Computed values

When the reaction N-H* + AlMe3 → N-AlMe2* + CH4 (AlMe3 = trimethylaluminium) on amorphous Si$_{3}$N$_{4}$ with 4.3 NH$_{2}$ and 4.3 NH per 100 Å² of surface (in-plane cell area 1.16 nm²) is calculated with r2SCAN+rVV10 (remark: its edge-sharing tetrahedra may be unusually reactive; one patch of a glass that a learned potential made; the slab has a lower form), the product-state length of the newly formed Al–N bond is 1.78 Å.